| Formula | Space group | System | Method | Remark | Result |
|---|---|---|---|---|---|
| Mn2Co3GaS8 | R-3m | - | MACE-MPA-0 (machine-learned potential) | not the ground state | lowest optical phonon at the zone centre (negative if imaginary) 89.26 cm⁻¹ |
| Ba2CdPb7 | P-4m2 | - | rVV10 | - | density of states within about 0.2 eV of the Fermi level 0.535 states/eV per atom |
| anti-NiAs-type NbN | - | uniaxially strained by -1.5% along [11-20] | optB88-vdW | - | density of states within about 0.2 eV of the Fermi level 0.205 states/eV per atom; mean Fermi velocity 4.293 10⁵ m/s; energy relative to the unstrained cell 3.793 meV/atom; uniaxial stress, positive in tension -7.646 GPa |
| HfCrPd6 | P4/mmm | - | r2SCAN-L | - | energy of formation -0.46 eV/atom |
| La3RuSn | Pm-3m | at 1 GPa | r2SCAN | - | volume 31.5 Å³/atom |
| Y3Pd3Al2Cd | Amm2 | - | r2SCAN | - | volume 20.5 Å³/atom |
| BaCrS2 | P4/nmm | under biaxial strain of +1.5% in the (001) plane | TM | - | volume 24.1 Å³/atom |
| cubic perovskite TlCdF3 | - | - | MS1 | - | theoretical band gap 4.10 eV |
| MgZn4SSe4 | I-4m2 | constrained to the CdZn4SSe4 lattice | PBEsol | - | bulk modulus 59 GPa |
| W5Co | Cmmm | - | PBEsol | - | lattice constant a 4.351 Å; lattice constant b 13.01 Å; lattice constant c 3.162 Å; density 18.14 g/cm³; mean distance to the nearest neighbour 2.654 Å |
| MoAu3Te4 | P-43m | on the lattice of MoCu3Te4 | PBEsol+DMFT | - | largest lasting moment of a d shell in the paramagnet 0.753 μB; largest instantaneous moment of a d shell 1.999 μB; mass enhancement of the quasiparticles 1.391 |
| Zr2HfS2Se4 | P3m1 | under biaxial strain of +1.5% in the (0001) plane | rVV10 | - | energy relative to the unstrained cell 4.524 meV/atom; mean in-plane stress, positive in tension 1.928 GPa |